Computed values

## bare tungsten(110), reaction TaCl5 → TaCl4* + Cl* at a full inhibitor layer of aniline (bound by aniline → C6H6N* + ½ H2; 2.0 per nm²), simulation cell cross-section 1.48 nm²
r2SCAN+rVV10 results
remark: the inhibitors move aside, over an unknown barrier
reacting Ta···Cl separation at the transition state: 3.40 Å
reacting Ta···W separation at the transition state: 4.47 Å
reacting Cl···W separation at the transition state: 2.93 Å

## bare molybdenum(110), reaction TaCl5 → TaCl4* + Cl* at a full inhibitor layer of (dimethylamino)trimethylsilane (bound by SiMe3(NMe2) → SiC5H14N* + ½ H2; 2.0 per nm²), less one molecule per cell,, simulation cell cross-section 1.54 nm²
r2SCAN+rVV10 results
reacting Ta···Cl separation at the transition state: 2.74 Å
reacting Cl···Mo separation at the transition state: 2.56 Å